Simulation summary

Compound & Space group & Functional & Result \\
\hline
K3Yb(PO4)2 & C2/m & r2SCAN & m_e*[010] 27 m_0 \\
Pr2MgPtO6 & P21/c & r2SCAN & m_e*[010] 1.6 m_0; electron effective mass m_e* at 10° from the (001) normal 2.2 m_0; effective mass m_n* for electrons 10° away from the a axis 2.5 m_0 \\
β-SrCN2 & R-3m & r2SCAN & electron mass m* in the basal (ab) plane 0.53 m_0; effective mass of electrons along the crystallographic c axis 0.76 m_0 \\
C9H14Br4 & P-1 & r²SCAN+rVV10 & conduction-band effective mass 15° off the bc-plane normal 7.4 m_0; effective electron mass along a direction 14° from [010] 11 m_0 \\
LuBi(BO3)2 & R-3 & r2SCAN & electron mass m* in the basal (ab) plane 1.1 m_0; effective mass of electrons along the crystallographic c axis 1.4 m_0 \\
BaCoRuO5 & P-1 & r²SCAN+U & electron effective mass at 13° from the c axis 0.66 m_0; effective mass m_n* for electrons 6° away from the a axis 1.2 m_0; electron effective mass at 2° from the normal to the ac plane 32 m_0 \\
CoMoF6 & R-3 & r²SCAN+U & electron mass m* in the basal (ab) plane 11 m_0; effective mass of electrons along the crystallographic c axis 5.2 m_0 \\
BaYON & Pca21 & r2SCAN & effective mass of electrons along the crystallographic a axis 0.37 m_0; effective mass of electrons along the crystallographic c axis 0.45 m_0; m_e*[010] 0.52 m_0 \\
Zn3ScGaO6 & R3m & r2SCAN & electron mass m* in the basal (ab) plane 0.31 m_0; effective mass of electrons along the crystallographic c axis 0.41 m_0 \\
RbNpVO6 & C2 & r2SCAN & effective mass of electrons along the crystallographic a axis 3.6 m_0; m_e*[010] 3.8 m_0 \\
LiHgAsCl6 & C2 & r²SCAN+rVV10 & electron m* at 4° relative to [101] 0.36 m_0; electron m* at 2° relative to [10−1] 0.82 m_0; m_e*[010] 1.1 m_0 \\
In(SH)S & Pmn21 & r2SCAN & effective mass of electrons along the crystallographic a axis 0.20 m_0; effective mass of electrons along the crystallographic c axis 0.20 m_0; m_e*[010] 0.27 m_0 \\
RhF3 & Pnma & r2SCAN & m_e*[010] 1.9 m_0; effective mass of electrons along the crystallographic c axis 3.5 m_0; effective mass of electrons along the crystallographic a axis 5.6 m_0 \\
Rb2KReO4 & I-4 & r2SCAN & electron mass m* in the basal (ab) plane 2.2 m_0; effective mass of electrons along the crystallographic c axis 10 m_0 \\
TlYSe2 & R-3m & r²SCAN+rVV10 & electron mass m* in the basal (ab) plane 0.57 m_0; effective mass of electrons along the crystallographic c axis 3.4 m_0 \\
rhombohedral B4C & - & r2SCAN & electron mass m* in the basal (ab) plane 1.1 m_0; effective mass of electrons along the crystallographic c axis 2.2 m_0 \\
Ce3CCl5 & C2/c & r²SCAN+U & m_e*[010] 27 m_0 \\
LiNi2AtO6 & R3 & r²SCAN+U & electron mass m* in the basal (ab) plane 0.61 m_0; effective mass of electrons along the crystallographic c axis 0.62 m_0 \\
Cr2ReO6 & P42/mnm & r²SCAN+U & electron mass m* in the basal (ab) plane 0.82 m_0 \\
KFe2PdCl8 & C2/m & r²SCAN+U+rVV10 & m_e*[010] 3.9 m_0 \\
CuCrHfSe4 & Imma & r2SCAN & m_e*[010] 0.20 m_0; effective mass of electrons along the crystallographic a axis 0.33 m_0; effective mass of electrons along the crystallographic c axis 0.48 m_0 \\
Ag4ZrSe4 & I-42m & r²SCAN+rVV10 & electron mass m* in the basal (ab) plane 0.33 m_0; effective mass of electrons along the crystallographic c axis 0.42 m_0 \\
Tl3Ce3NpSe8 & R-3m & r²SCAN+rVV10 & electron mass m* in the basal (ab) plane 4.7 m_0 \\
EuMgH4 & Cmc21 & r2SCAN & effective mass of electrons along the crystallographic a axis 0.63 m_0; m_e*[010] 1.0 m_0; effective mass of electrons along the crystallographic c axis 1.2 m_0 \\